Simulation summary

Within r2SCAN+rVV10, C2H5N4O3PZn (#14) is found to have a bulk over shear modulus of 2.08, a longitudinal sound speed of 4.04 km/s, a transverse sound speed of 2.19 km/s, a mean sound speed of 2.44 km/s, a Debye temperature of 329 K and a minimum lattice thermal conductivity of 0.96 W/(m K).